Q: What does r2SCAN meta-GGA give for Co<sub>4</sub>RhNb [F-43m, cubic]?
A: The E<sub>f</sub> is -0.17 eV atom⁻¹.

Task: estimate the HSE06 hybrid DFT result for Zr<sub>2</sub>ScZn [P4mm, tetragonal] (lattice fixed to that of MgScZr<sub>2</sub>).
Answer: computed bandgap energy 0.00 eV